At the LAK on r2SCAN geometries level, an In atom (bonded to 5 O at 2.06 to 2.29 Å) in a-InGaZnO4 (cooling rate 270 K/ps) (defect-free quenched configuration #8) (remark: such values missed their lab check, which had only other elements; a learned potential made the glass) shows a QCC C_Q for In-115 of 190 MHz.